With HSE06, we obtain for Cs₂B₁₂H₁₂ (Fm3̄) a theoretical lowest direct bandgap of 6.47 eV and a theoretical E_gap with SO coupling of 6.47 eV.
With r²SCAN+U, we obtain for Li₃MnV(PO₄)₂F₂ (P1̄) a first-neighbor distance r(P–O) of 1.52 Å, a first-neighbor distance r(Li–F) of 1.87 Å, a first-neighbor distance r(V–O) of 1.96 Å and a first-neighbor distance r(Mn–O) of 2.09 Å.
Calculations on K₂ZnSnSe₄ (I4̄2m) with HSE06 yield a theoretical band gap E_g of 2.7 eV.
With r2SCAN, we obtain for Na3La2TiS6 (C2/m) a ΔH_f of -1.9 eV atom⁻¹.